DFT results

Compound & Space group & System & Functional & Remark & Result \\
\hline
beta-gallia & - & Li$_{\mathrm{Ga}}$–Zn$_{\mathrm{Ga}}$ pair, lowest-energy configuration for each charge state & hybrid DFT (HSE06) & the supercell may bias an open shell's anisotropy; not checked against measurements & CTL (0/-1) referenced to the valence band edge, cell volume changed hydrostatically by -1.5% 1.614 eV; CTL (0/-1) referenced to the valence band edge, cell volume changed hydrostatically by +1.5% 1.638 eV; Fermi level above E$_V$ at which the stable charge state changes between 0 and -1, with -2% biaxial strain in the (001) plane 1.510 eV; Fermi level above E$_V$ at which the stable charge state changes between 0 and -1, with +2% biaxial strain in the (001) plane 1.627 eV; Fermi level above E$_V$ at which the stable charge state changes between 0 and -1, at -1% strain under uniaxial stress along [100] 1.587 eV; Fermi level above E$_V$ at which the stable charge state changes between 0 and -1, at +1% strain under uniaxial stress along [100] 1.664 eV \\
hydroxylated (001) face of anatase-phase TiO$_2$ bearing 4.7 terminal OH groups per square nanometer & - & C atom (in C2H8N, which has no bond to the surface; bonded to 3 H and N; one of 2 alike) of reacted HNMe2 (turned into C2H8N (with H from the slab, with no bond to the surface)), surface concentration Γ = 0.78 nm⁻² & r2SCAN+rVV10 & the real surface's full reconstruction is left out; other products may be lower & C–H bond length 1.09 Å; C–N bond length 1.48 Å; height z (z = 0 at the top heavy atom of the adsorbate-free surface) 2.5 Å \\
reaction MoBr4(g) + 3/2 Si2H6(g) → MoSi2(s) + SiBr4(g) + 9/2 H2(g) & - & - & optB88-vdW//rev-vdW-DF2 & this method missed its lab check, putting depositions too far uphill & reaction energy (electronic) -3.49 eV; Gibbs free energy of reaction at 200 °C and 1 bar partial pressure of each gas -4.75 eV; Gibbs free energy of reaction at 300 °C and 1 bar partial pressure of each gas -4.97 eV; Gibbs free energy of reaction at 400 °C and 1 bar partial pressure of each gas -5.21 eV \\
amorphous In-Zn oxide (In:Zn = 1:2) & - & Zn atom (bonded to 4 O; 3.31 Å from the defect) at an O vacancy with one H 2.9 Å away (charge -1; as H on metal; the missing O was bonded to 4 Zn; the metals nearest to the vacant site are Zn at 1.5 Å, Zn at 1.6 Å, Zn at 1.8 Å, Zn at 2.3 Å and Zn at 3.2 Å) & DFT (r2SCAN) & not checked against measurements; a learned potential made the glass; it may ionize in a larger cell; metals trap two of the electrons, and in HSE06 such forms are almost never as stable as charge +1; without the cell's charged background, about 0.2 eV higher per unit of positive charge; with the core hole its sign may differ & Zn 1s binding energy shift in the initial-state approximation, relative to the Zn mean in the pristine film -0.07 eV; Zn 1s binding energy shift in the initial-state approximation, relative to the same atom without the defect 0.09 eV \\
interstitial H near the interface of Al2O3 on In-terminated InAs(001) & - & 2.1 Å into the InAs from interface 2, the lower cation-terminated (001) face of InAs against Al2O3, bonded to 1 As at charge +1, bonded to 1 In at charge -1 & TASK & one site in one model; one charge is only metastable; includes a wider rearrangement of the stack; not converged with the cell's size; the same calculation in HSE06 missed its lab check & thermodynamic charge transition level ε(+1/-1) referenced to the InAs valence band maximum 0.61 eV \\
reaction AlH3(N(CH3)3)* → AlH3* + N(CH3)3* on Ir(111) precovered with 2.5 Me-amd per nm² & - & 1.61 nm² cell, Me-amd: N,N'-dimethylacetamidinate & optB88-vdW//rev-vdW-DF2 & the same calculation in rev-vdW-DF2 missed its lab check on clean surfaces' barriers; the barrier may be too high, as the path starts above the reactants' lowest state; the clean surface's cell may differ in width; the clean surface's value is doubtful & transition-state destabilization relative to the clean surface, both energies referenced to the gas (positive = less stable) 0.68 eV \\
Ge(111), with one H on each top Ge atom & - & etch step (*Ge)3GeCl + HF(g) → (*Ge)2GeClF + *GeH (HF breaking the Ge-Ge back bond), 1.25 nm² cell & ωB97M-V//r2SCAN+rVV10 & r2SCAN+rVV10 missed its lab check on barriers & intrinsic activation energy (relative to the adsorbed reactant) 2.39 eV; ΔE$_{TS}$ (relative to the separated reactants) 2.12 eV; reverse reaction barrier 1.56 eV \\
MgZn$_7$Se$_8$ (magnesium zinc selenide) & F$\bar{4}$3m, cubic & Re$_{\mathrm{Zn}}$ defect, ordered-alloy cell, site 4b, Se coordination number 4, mean interatomic distance to these Se atoms 2.47 Å & DFT (r2SCAN) & - & rhenium Bader net charge at a total defect charge of +3 1.05 e; rhenium Bader net charge at a total defect charge of +2 0.95 e; rhenium Bader net charge at a total defect charge of +1 0.82 e; rhenium Bader net charge at a total defect charge of 0 0.74 e \\
fluorinated m-HfO$_2$($\bar{1}$11) with 18.3 F/nm² & - & reaction Hf* + 4 F* + 4 Sn(acac)2(g) → Hf vacancy + Hf(acac)4(g) + 4 SnF(acac)(g) at a top Hf atom (originally bonded to 6 F; already out on the surface, 6.3 Å from its lattice site), surface: rebuilt, cell area: 1.31 nm² & HSE06-D3(BJ)//r2SCAN+rVV10 & r2SCAN+rVV10 missed its lab check on which materials etch; the surface has many rebuilt forms, and lower ones may exist; the surface is metastable, as it has a lower form & overall ΔE per removed atom 1.60 eV \\
Si$_2$H$_6$* + Cl* → SiH$_3$SiH$_2$* + HCl* on Si-terminated NiSi$_2$(111) with a Cl precoverage of 8.7 per nm² & - & supercell area of 1.15 nm² & harmonic transition-state theory on r2SCAN+rVV10//rev-vdW-DF2 & the same calculation in rev-vdW-DF2 missed its lab check on clean surfaces' barriers; the surface itself rearranges; the layer rearranges into a higher form than its reference, and a lower one may exist; the barrier may be too high, as the path starts above the reactants' lowest state; a lower path, on which other bonds change too, may exist & log₁₀(k$_1$/s⁻¹), forward step, per site with θ = 1 for each adsorbed reactant, T = 200 °C -19.6; log₁₀(k$_1$/s⁻¹), forward step, per site with θ = 1 for each adsorbed reactant, T = 300 °C -14.3; log₁₀(k$_1$/s⁻¹), forward step, per site with θ = 1 for each adsorbed reactant, T = 400 °C -10.5; log10(k$_{rev}$/s⁻¹) at 300 °C, per site at unit coverages -9.2 \\
polar orthorhombic (Pca21) HfO$_2$ with Al on 12.5% of the cation sites and compensating vacancies on 3.12% of the O sites & - & (111) epitaxial film, biaxial strain of 0%, alloy modelled by one Hf$_{28}$Al$_4$O$_{62}$ SQS, spatially uniform switching where the spacer layers turn polar and the polar layers turn into spacers & HSE06 on r2SCAN+rVV10 geometries & a more distorted form of the stress-free polar phase is lower; another path to the same state is lower & theoretical band-gap energy (at the transition state) 5.55 eV \\
beta-silicon nitride & P6$_3$/m, hexagonal & Hf$_{\mathrm{Si}}$–O$_{\mathrm{i}}$ pair, charge -2, atom: Hf with 5 N at 2.00 to 2.95 Å and 1 O at 2.05 Å, part of the defect & PBEsol ΔSCF on r2SCAN geometries & such values missed their lab check, which had only other elements; the frozen core may make Hf's shifts 10 to 20% too large & Hf 4f binding energy minus that of hafnium substituting for silicon in charge state 0 -1.04 eV \\
initially clean Cu(111) surface with H at a coverage of 4.6 × 10¹⁴ cm⁻² & - & recoil ejection of Cu from the surface, out-of-plane outward kick to Cu, recoil energy 5.359 eV, surface bonds 9 Cu-Cu and 2 Cu-H, 0.91 Å below the highest atom, 0.66 nm² cell, T 0 K, one MD run & r2SCAN molecular dynamics & - & potential energy gain after 13.99 fs 0.27 eV; potential energy gain after 27.19 fs 0.76 eV; potential energy gain after 40.39 fs 1.47 eV; potential energy gain after 55.79 fs 2.38 eV; potential energy gain after 73.39 fs 3.34 eV; potential energy gain after 97.59 fs 4.34 eV \\
baddeleyite-type hafnium dioxide & - & Si$_{\mathrm{Hf}}$–V$_{\mathrm{Hf}}$ pair, charge -3, C1 symmetry, local vibrational mode: the highest of 3, mainly a stretch of O-Si & DFT (r2SCAN) & its lab check passed, but had no case like this & harmonic vibrational frequency shift on substituting ³⁰Si for the defect's ²⁸Si -12.8 cm-1; harmonic isotopic shift on replacing ¹⁶O with ¹⁸O at a site 1.58 Å from the defect's Si -26.8 cm-1 \\
α-cristobalite SiO2(101) with 4.9 single silanols per nm² & - & band of the torsion of CH3 bonded to N (mixed with the skeletal bend at Hf bonded to three N and two O; skeletal bend at N bonded to two C and Hf; one mode per cell) at the reacting site after the step O-H* + HfCp(NMe2)3 → O-Hf(NMe2)3* + CpH, 1.6 nm² cell & DFT-PBEsol & not checked against measurements; the product may have lower forms; less sure, as it couples to atoms that were held & IR intensity per cell with the field normal to the surface 1.5 km/mol \\
aqueous complexation of [Ce(H$_2$O)$_8$]³⁺ with the dianion C$_4$H$_5$NO$_4$²⁻ yielding [Ce(C$_4$H$_5$NO$_4$)(H$_2$O)$_6$]⁺ plus 2 H$_2$O & - & ligand, in any protonation state: iminodiacetate & PBE0-D3(BJ)/SMD//B3LYP-D4 with 12 explicit outer waters & the same calculation in ωB97M-V/SMD missed its lab check; the method's mean absolute error on like measurements is 3.3 log units; a structure keeps a stray imaginary mode & log10 of the complex formation constant at 25 °C 8.6 \\
the reaction SiH(CH3)3* → Si(CH3)3* + H* on Mo(110) precovered with 2.9 (CH3)3CN per nm² & - & 1.75 nm² cell & harmonic transition-state theory on rev-vdW-DF2 & this method missed its lab check on clean surfaces' barriers; any barrier to entering the layer is left out; the saddle is mainly another motion than the bond's breaking; may be too fast, as any rise to the separated fragments isn't counted & decadic logarithm of the reactive sticking coefficient at 300 °C in the absence of blocking by the layer -6.9 \\
layered hexagonal ZnO alloyed with Li and Y (4.17% and 4.17% of the cation sublattice, respectively), flat layers imposed & - & stress-free, Zn$_{44}$Li$_2$Y$_2$O$_{48}$ SQS supercell, one configuration & HSE06 on r2SCAN+rVV10 geometries & not checked against measurements & valence band offset relative to the wurtzite phase (anion-aligned) 0.00 eV; CBM relative to wurtzite CBM (aligned at the anions) 0.03 eV \\
orthorhombic antimony(III) sulfide & - & Ru$_{\mathrm{i}}$ defect & DD-RSH-CAM & - & shortest Ru–S separation, defect charge +6 2.17 Å; shortest Ru–S separation, defect charge +3 2.42 Å; shortest Ru–S separation, defect charge +2 2.45 Å; shortest Ru–S separation, defect charge -2 2.31 Å; shortest Ru–S separation, defect charge -4 2.24 Å \\
silicon & - & Zn$_{\mathrm{Si}}$–Li$_{\mathrm{i}}$ pair, charge 0, spin 1/2, about C1 symmetry, nucleus: Si with 3 Si at 2.33 to 2.37 Å, 1 Zn at 2.50 Å and 1 Li at 2.68 Å, with the most spin & PBEsol on HSE06 geometries & probably depends on the cell's size & ∫(ρ↑ − ρ↓) dV over the atom's Voronoi cell 0.109 electrons \\
α-Al$_2$O$_3$(0001) slab with O exchanged for 2 F at a density of 10.2 per nm², starting from the clean surface & - & recoil ejection of AlF from the surface, kick along the outward surface normal applied to AlF as a unit, bridging ligands included, 1 Al-O, 3 Al-F and 1 F-Al surface bonds, Al 2.74 Å beneath the topmost atom, 1.37 nm² supercell, T = 0 K & PBEsol on r2SCAN geometries & not checked against measurements & neutral AlF removal energy at frozen geometry 13.47 eV \\
tungstenite (tungsten disulphide) & P6$_3$/mmc, hexagonal & C$_{\mathrm{S}}$–C$_{\mathrm{S}}$ pair, 2H polytype, at the measured lattice, charge -1, D3h symmetry, local vibrational mode: the 2nd highest of 5, shared by the defect's C and C, 2-fold degenerate & RPBE & - & harmonic vibrational wavenumber 676 cm-1 \\
GaAlAs2 (P-4m2) with Mg on 3.12% of the Ga sites (3.4×10²⁰ cm⁻³) & - & ordered alloy, periodic array of neutral dopants, at the undoped r2SCAN lattice, no spin-orbit coupling & LAK on r2SCAN geometries & the same calculation in HSE06 missed its lab check & upward shift of the absorption onset energy 0.145 eV; optical effective mass of the valence-band holes 0.514 m0; bare plasma energy 0.958 eV \\
cubic boron nitride & - & Cl$_{\mathrm{i}}$ defect, q = +1, without phonon-carrier scattering & PBEsol (partly with r2SCAN force constants) + T-matrix and Boltzmann transport & the same calculation in r2SCAN missed its lab check on dopants that give free carriers; the defect's scattering is probably a little low; may not be converged in the phonon mesh; from a small supercell, whose images affect the defect strongly; rough, as an atom is too loosely held to be harmonic; rough, as its distortion may be an artifact of one k-point & defect concentration for a 10% reduction in lattice thermal conductivity at 300 K 2.7e+18 per cm³; defect concentration for a 50% reduction in lattice thermal conductivity at 300 K 3.4e+19 per cm³ \\